| Crystal | Space group | Case | Theory | Remark | Result |
|---|---|---|---|---|---|
| CoNiAl$_2$ | P2$_1$ | - | GGA-PBE | - | DOS within ~0.2 eV of E$_F$ 0.800 states/eV per atom |
| NiSnSb2 | R3m | - | GGA-PBEsol | - | DOS within ~0.2 eV of E$_F$ 0.627 states/eV per atom; average Fermi velocity 5.657 10⁵ m/s |
| MoC | F-43m | (110) surface, 11.5 Å film | GGA-PBEsol | - | DOS within ~0.2 eV of E$_F$ 0.540 states/eV per atom |
| LiSc$_2$Pt | Fm-3m | - | r²SCAN | - | DOS within ~0.2 eV of E$_F$ 0.719 states/eV per atom; average Fermi velocity 2.302 10⁵ m/s |
| ZrGe | - | film with its surfaces parallel to the (10-10) planes, slab thickness of about 10 Å | PW91 | doubtful | DOS within ~0.2 eV of E$_F$ 0.291 states/eV per atom |
| (100) epsilon-Cu$_3$Sn surface | Pmmn | thickness t = 8.5 Å | PBEsol+D3(BJ) | - | DOS within ~0.2 eV of E$_F$ 0.314 states/eV per atom |
| (10-10) CuAl$_3$ surface | P-3m1 | thickness t = 7.2 Å | GGA-PBEsol | - | DOS within ~0.2 eV of E$_F$ 0.319 states/eV per atom |
| CoNiGeSi | P2$_1$ | - | r²SCAN+rVV10 | - | DOS within ~0.2 eV of E$_F$ 0.416 states/eV per atom |